First-principles data

Crystal; Case; Functional; Remark; Result
a-InGaZnO (In:Ga:Zn = 10:1:1); without defects; LAK ΔSCF on r²SCAN geometries; "such values missed their lab check; a learned potential made the glass"; "ΔΔE_B(O 1s − In 3d), atom-averaged, relative to crystalline In2O3, highest of 7 quenched samples -0.02 eV; 1σ variation of the shift in mean ΔBE(O 1s − In 3d) across 7 quenched models 0.05 eV; ΔΔE_B(O 1s − Zn 2p), atom-averaged, relative to crystalline ZnO, mean over 7 quenched samples -0.51 eV; change in mean BE difference (O 1s minus Zn 2p) relative to crystalline ZnO, lower extreme of 7 quenched samples -0.64 eV; ΔΔE_B(O 1s − Zn 2p), atom-averaged, relative to crystalline ZnO, highest of 7 quenched samples -0.31 eV; 1σ variation of the shift in mean ΔBE(O 1s − Zn 2p) across 7 quenched models 0.12 eV"
a-InGaZnO (In:Ga:Zn = 5:1:6); pristine, quenched model 7; r²SCAN ΔSCF; "such values missed their lab check; a learned potential made the glass"; "offset of the average oxygen 1s minus indium 3d binding-energy difference from the crystalline In2O3 value -0.08 eV; offset of the mean oxygen 1s minus gallium 2p binding-energy difference from the crystalline beta-Ga2O3 value -0.41 eV; offset of the average oxygen 1s minus zinc 2p binding-energy difference from the crystalline ZnO value -0.46 eV"